Computed values

At the PBE level, rock salt InN shows a density of states within about 0.2 eV of the Fermi energy of 0.026 states/eV per atom, an arithmetic mean of the Voigt and Reuss shear moduli of 96.37 GPa, a VRH Young's modulus of 239.3 GPa, a ν (Hill average) of 0.242, an isotropic aggregate VP of 5.946 km/s and a polycrystalline transverse sound velocity of 3.470 km/s.